r2SCAN, from the Fermi surface run on Ba2Ag3In2 in Cmcm, No. 63 finished: direction-averaged plasma frequency = 3.19 eV
r2SCAN, from the Fermi surface run on Ti3O in P-31c, No. 163 finished: direction-averaged plasma frequency = 1.51 eV
r2SCAN, from the Fermi surface run on A15 Mo3Si in Pm-3n finished: direction-averaged plasma frequency = 5.75 eV
r2SCAN, from the Fermi surface run on B19 WIr finished: direction-averaged plasma frequency = 6.58 eV
r2SCAN+rVV10, from the Fermi surface run on Sr3Pd2 in I4/mmm, No. 139 finished: direction-averaged plasma frequency = 3.30 eV
r2SCAN, from the Fermi surface run on L12 Ni3Ge finished: direction-averaged plasma frequency = 1.91 eV
r2SCAN, from the Fermi surface run on Ti3V in Cmcm, No. 63 finished: direction-averaged plasma frequency = 3.10 eV
r2SCAN, from the Fermi surface run on aluminum diboride in P6/mmm, No. 191 finished: direction-averaged plasma frequency = 9.17 eV